With optB88-vdW//rev-vdW-DF2, we obtain for SiH₃N(CH₃)₂(ads) → SiH₂N(CH₃)₂(ads) + H(ads) on CoSi(100) with mixed Co/Si termination (remark: not checked against measurements) a reaction energy (each species adsorbed separately) of -0.12 eV.

Calculations on a surface P atom (bonded to 3 Ga; level with the surface's top heavy atom; one of 6 alike) of bare, unpassivated (110) GaP with r2SCAN ΔSCF on r2SCAN+rVV10 geometries yield a core-level P 2p3/2 binding energy (from the vacuum level, calibrated to one measured line) of 133.49 eV, a core-level P 2p3/2 binding-energy shift (relative to the substrate's own line) of -0.28 eV, an initial-state part of the P 2p3/2 shift (relative to the substrate's own line) of -0.40 eV and a final-state (screening) part of the P 2p3/2 shift (relative to the substrate's own line) of 0.12 eV.

Calculations on LaRh₂Si₂ (I4/mmm, no. 139) (after r2SCAN structural relaxation) with HSE06 + Boltzmann transport with a constant mean free path (remark: the same calculation in r2SCAN missed its lab check; a component's sign depends on the scattering that is assumed) yield an ordinary weak-field Hall coefficient at 295 K (negative if electron-like) (field along a) of 4.07 ×10⁻¹⁰ m³/C, an ordinary weak-field Hall coefficient at 295 K (negative if electron-like) (field along c) of -3.87 ×10⁻¹⁰ m³/C and an ordinary weak-field Hall coefficient at 295 K (negative if electron-like) (averaged over directions) of 1.43 ×10⁻¹⁰ m³/C.

Calculations on an O atom (bonded to 2 In and 1 Zn at 1.95 to 2.09 Å) in a-InGaZnO₄ cooled at a rate of 3 × 10¹² K/s (defect-free, melt-quenched sample 2) with r2SCAN with semicore states (remark: such values missed their lab check; a learned potential made the glass) yield a quadrupole coupling C_Q of ¹⁷O of 4.84 MHz.

Calculations on the reaction MoO(NH3)Cl4* → MoOCl4* + NH3* on Mo/N-terminated β-Mo2N(001) with rev-vdW-DF2 (remark: this method missed its lab check; only an estimate, as no saddle converged; further bonds break past the saddle) yield an activation barrier from the adsorbed reactant of 0.39 eV.

Calculations on a defect pair of a native O interstitial and C substituting for Al in α-Al₂O₃ (charge 0, spin 1/2, about C1 symmetry, nucleus: C with 3 O at 1.20 to 1.35 Å, part of the defect, 2.43 Å from the atom with the most spin) with PBEsol on HSE06 geometries (remark: this charge is never the stable one) yield an isotropic ¹³C hyperfine coupling a of -4.67 MHz, an axial ¹³C hyperfine coupling b (A∥ = a + 2b) of 7.04 MHz and a net spin on the atom (in its Voronoi cell) of 0.057 electrons.

With rev-vdW-DF2//r2SCAN+rVV10, we obtain for the reaction O-H* + SiH3(NEt2) → O-SiH3* + HNEt2 (first ligand exchange) on OH-covered a-SiO₂ with 4.1 OH nm⁻² (1.45 nm² slab cell) (remark: not checked against measurements; one patch of a glass that a learned potential made) an adsorption energy before reaction (negative if bound) of -1.10 eV, a reaction energy (from the separated reactants to the separated products) of -0.64 eV, a reaction energy (from the separated reactants to the separated products, at the best site found) of -0.76 eV, a reaction energy (from the separated reactants to the adsorbed products, before desorption) of -1.14 eV and a desorption energy of the gaseous product of 0.50 eV.

With r2SCAN+rVV10, we obtain for La_Hf at the 180° domain wall on (100) in polar orthorhombic Hf₀.₅Zr₀.₅O₂ (space group Pca2_1) (wall preserving the tetragonal pattern and polar-layer registry, alternating cation layers stacked along c, defect of charge -1 at (0, 0, 0) in the nonpolar parent cell, one per 51 Å² of wall, oxygen shifting only within its metal tetrahedron as the wall advances) (remark: not checked against measurements; depends on the cell's width) a barrier for the same area of wall without the defect of 0.281 eV.

Calculations on MoCl5 adsorbed on a full inhibitor layer of acetylacetone (enol) (bound by Hacac + OH* → C5H7O2* + H2O; 3.1 per nm²), less one molecule per cell, on amorphous Ta₂O₅ film surface with an areal OH density of 4.7/nm² (cell footprint 1.27 nm², gas pressure set to 10 Pa) with transition-state theory on rev-vdW-DF2//r2SCAN+rVV10 (remark: not checked against measurements; one patch of a glass that a learned potential made; the slab has a lower form; with estimated vibrations) yield a log10 of the equilibrium fractional coverage by the intact molecule, ignoring reactions (400 °C) of -4.1.

With PBEsol ΔSCF on r2SCAN+rVV10 geometries, we obtain for a C atom (bonded to H, C and N; C-C 1.36 Å, C-N 1.38 Å) of intact adsorbed imidazole on Ru(0001) with a quarter monolayer of atomic oxygen adsorbed at hcp hollows in a (2×2) arrangement (areal coverage of 0.99 per square nanometer) (remark: its lab check passed, but had no case like this) a core-level C 1s binding energy (from the Fermi level, calibrated to one measured line) of 285.27 eV.

Calculations on an O atom (bonded to 3 In; to 4 In without the defect; 3.02 Å from the defect) at an O vacancy (charge +2; the missing O was bonded to 4 In; nearest metals In at 2.3 Å, In at 2.3 Å, In at 2.5 Å, In at 3.0 Å and In at 3.2 Å) in amorphous InGaO_x (In/Ga = 3/1) with LAK on r2SCAN geometries (remark: such values missed their lab check; a learned potential made the glass; includes a lasting rearrangement of the glass) yield a quadrupole coupling C_Q of ¹⁷O of 5.02 MHz.

With harmonic transition-state theory on r2SCAN+rVV10//rev-vdW-DF2, we obtain for the reaction IrCp(CO)2* + O* → Ir(CO)2* + cyclo[CH(O)CHCHCHCH]* on Ir(211) (remark: the same calculation in rev-vdW-DF2 missed its lab check on barriers; a much lower path may exist; only an estimate, as no saddle converged) a log10 of the backward rate constant in s⁻¹ (300 °C, per site at unit coverages) of -8.7.

Calculations on aqueous H₂O₂ oxidation, with NH₃ participating, of the Ge–Si bond in a cluster mimicking SiGe (Ge(SiH₃)(OH)₂-SiH₃) (stepwise oxidation by 1 molar preassociated etchant with 3 added explicit waters) with LC-ωPBE-D3(BJ)/SMD//B3LYP-D4 (remark: this method missed its lab check) yield a Gibbs energy of the product complex relative to the separated reactants (25 °C) of -423.1 kJ/mol.

With r2SCAN + Kubo-Greenwood on PBEsol geometries, we obtain for random vacancies on the Ni sublattice of NiSi₂ (Fm-3m, no. 225) (mean over directions with stationary atoms, defect-to-lattice-site ratio 5.8:100, or 17% of the nickel positions) (remark: not checked against measurements) a residual resistivity of 48.5 μΩ cm and a residual resistivity per defect concentration of 8.4 μΩ cm per % of sites.

Calculations on tBuOH adsorbed on Si0.5Ge0.5(100)-(2×1), with one H on each dimer atom (coverage 0.82 per nm², intact) with RPBE-D3//r2SCAN+rVV10 (remark: not checked against measurements; one random arrangement of the alloy; at best metastable, as a reacted form is lower in r2SCAN+rVV10) yield an adsorption energy (negative if bound) of -0.31 eV.

With B2GP-PLYP-D3(BJ)//ωB97X-D3(BJ), we obtain for the gas-phase dissociative electron attachment e⁻ + ZrCl4(NCMe) → ZrCl3(NCMe) + Cl⁻ (NCMe: acetonitrile) (remark: not checked against measurements) a thermochemical threshold energy at 0 K of 1.23 eV.